Computed values

Calculations on Ga₄AlYN₆ (Cm, No. 8) with DFT (PBE) yield a ⟨d_NN⟩ (Al site, 4-fold coordination) of 1.933 Å.